DFT results

a stack of MoS2, WS2 and WS2 (bottom to top) in AbA BcB AbA stacking (stacking sequence read from the bottom up, capital letters denote anions, lattice-matched by strain) was studied in rev-vdW-DF2 (remark: not checked against measurements), where its interlayer spacing between layers 1 and 2 from the bottom (nearest atomic planes) equals 3.036 Å and its interlayer spacing between layers 2 and 3 from the bottom (nearest atomic planes) equals 3.049 Å.

a 5-layer stack of MoS2 in AbA BaB CbC BaB AbA stacking (sites lettered from the bottom, anions in capitals) was studied in DFT-LDA (remark: not checked against measurements), where its interlayer spacing between layers 1 and 2 from the bottom (nearest atomic planes) equals 2.925 Å, its interlayer spacing between layers 2 and 3 from the bottom (nearest atomic planes) equals 2.898 Å, its interlayer spacing between layers 3 and 4 from the bottom (nearest atomic planes) equals 2.898 Å and its interlayer spacing between layers 4 and 5 from the bottom (nearest atomic planes) equals 2.925 Å.

a 4-layer stack of InSe in AbbA BaaB AbbA BaaB stacking (site letters run upward through the stack, cations lowercase and anions uppercase) was studied in r2SCAN+rVV10, where its interlayer spacing between layers 1 and 2 from the bottom (nearest atomic planes) equals 3.162 Å, its interlayer spacing between layers 2 and 3 from the bottom (nearest atomic planes) equals 3.159 Å and its interlayer spacing between layers 3 and 4 from the bottom (nearest atomic planes) equals 3.162 Å.

a 3-layer stack of H-MoTe2 in AbA BcB AbA stacking (site letters run upward through the stack, cations lowercase and anions uppercase) was studied in rev-vdW-DF2 (remark: not checked against measurements), where its interlayer spacing between layers 1 and 2 from the bottom (nearest atomic planes) equals 3.439 Å and its interlayer spacing between layers 2 and 3 from the bottom (nearest atomic planes) equals 3.439 Å.

a stack of α-In2Se3 (fourfold side up), α-In2Se3 (fourfold side down) and α-In2Se3 (fourfold side down) (bottom to top) in AcBbA BaAcB AbBcA stacking (site letters run upward through the stack, cations lowercase and anions uppercase) was studied in DFT-LDA (remark: not checked against measurements; rough, as the gap is nearly or fully closed), where its interlayer spacing between layers 1 and 2 from the bottom (nearest atomic planes) equals 2.959 Å and its interlayer spacing between layers 2 and 3 from the bottom (nearest atomic planes) equals 2.853 Å.

Within optB86b-vdW, a van der Waals stack of 5 WS2 sheets in the order AbA, BaB, AcA, BaB, AbA (site letters run upward through the stack, cations lowercase and anions uppercase) (remark: not checked against measurements) is found to have an interlayer spacing between layers 1 and 2 from the bottom (nearest atomic planes) of 3.076 Å, an interlayer spacing between layers 2 and 3 from the bottom (nearest atomic planes) of 3.067 Å, an interlayer spacing between layers 3 and 4 from the bottom (nearest atomic planes) of 3.067 Å and an interlayer spacing between layers 4 and 5 from the bottom (nearest atomic planes) of 3.076 Å.

Within r2SCAN+rVV10, a 4-layer stack of MoSe2 in AbA CaC AcA CbC stacking (sites lettered from the bottom, anions in capitals) is found to have an interlayer spacing between layers 1 and 2 from the bottom (nearest atomic planes) of 3.250 Å, an interlayer spacing between layers 2 and 3 from the bottom (nearest atomic planes) of 3.244 Å and an interlayer spacing between layers 3 and 4 from the bottom (nearest atomic planes) of 3.250 Å.

Within DFT-LDA, a 5-layer stack of BN in Ab Bc Ca Ab Ba stacking (site letters run upward through the stack, cations lowercase and anions uppercase) (remark: not checked against measurements) is found to have an interlayer spacing between layers 1 and 2 from the bottom (nearest atomic planes) of 3.226 Å, an interlayer spacing between layers 2 and 3 from the bottom (nearest atomic planes) of 3.233 Å, an interlayer spacing between layers 3 and 4 from the bottom (nearest atomic planes) of 3.234 Å and an interlayer spacing between layers 4 and 5 from the bottom (nearest atomic planes) of 3.253 Å.

a 5-layer stack of WSe2 in AbA BcB CbC BaB AbA stacking (sites lettered from the bottom, anions in capitals) was studied in optB86b-vdW (remark: not checked against measurements), where its interlayer spacing between layers 1 and 2 from the bottom (nearest atomic planes) equals 3.198 Å, its interlayer spacing between layers 2 and 3 from the bottom (nearest atomic planes) equals 3.188 Å, its interlayer spacing between layers 3 and 4 from the bottom (nearest atomic planes) equals 3.199 Å and its interlayer spacing between layers 4 and 5 from the bottom (nearest atomic planes) equals 3.187 Å.

a stack of WSe2, MoSe2 and WSe2 (bottom to top) in AbA BcB CbC stacking (sites lettered from the bottom, anions in capitals, strained to a common lattice) was studied in rev-vdW-DF2 (remark: not checked against measurements), where its interlayer spacing between layers 1 and 2 from the bottom (nearest atomic planes) equals 3.166 Å and its interlayer spacing between layers 2 and 3 from the bottom (nearest atomic planes) equals 3.169 Å.